First-principles data

When a magnesium dopant on a hafnium site (Mg_{Hf}) in ordered Hf0.5Zr0.5O2 (space group Pc, no. 7) (spin state with total moment 1 μB for defect charge -1 and 0 μB for defect charge -2) is calculated with r²SCAN (remark: one charge is never the lowest (negative U); the host also self-traps holes; from an extrapolated curve; such barriers missed their lab check, and real ones can be far lower), the classical hole capture barrier at charge -2 from the configuration coordinate diagram is 0.06 eV and the Marcus barrier for valence-band hole capture by the -2 charge state is 0.09 eV. We ran r²SCAN on the midpoint of the slip by 1/6[11-2] on (111) in a random fcc Ag0.917Zn0.083 alloy (without segregation) (remark: not checked against measurements) and found that its E_GSF is 94.3 mJ/m². We ran PBEsol + Boltzmann transport with a constant mean free path on CaAuBi (space group P6_3mc, no. 186) (after r2SCAN structural relaxation) (remark: the same calculation in r2SCAN missed its lab check; without dispersion, so weakly bound layers or chains may lie too far apart; the mean Hall coefficient's sign depends on the scattering that is assumed; so anisotropic that a polycrystal's value can lie far from the mean) and found that its 1/(e·abs(mean RH)) at 295 K is 0.113 ×10²² cm⁻³ and its Hall mobility μH at 295 K per nanometer of mean free path is 5.12 cm²/Vs. When an O atom (bonded to 3 Hf at 2.07 to 2.23 Å and 1 La at 2.30 Å; bonded to the added La; 4.8 Å into the monoclinic HfO2(010) from the electrode's outer plane) at La on Hf's site (3.0 Å into the monoclinic HfO2(010) from the electrode's outer plane) in a stack of stack of HfO2 (monoclinic, (010) orientation) between TiN(001) electrodes with its oxygen content raised by 7.5 atoms/nm² is calculated with PBEsol ΔSCF on r²SCAN geometries (remark: atoms' shifts narrowly missed their lab check; one small model of the interface; includes a wider rearrangement of the stack; the shift's zero is unsure by a few tenths of an eV), the binding-energy shift of the O 1s photoelectron line from its mean position in defect-free m-HfO2(010) at 3–5.5 Å from the metal is -0.36 eV, the initial-state O 1s binding-energy shift with respect to the mean peak position 3–5.5 Å from the metal in monoclinic HfO2(010) without the defect is -0.38 eV and the core-hole screening contribution to the O 1s BE shift, referenced to the average over sites 3–5.5 Å from the metal in defect-free m-HfO2(010) is 0.02 eV.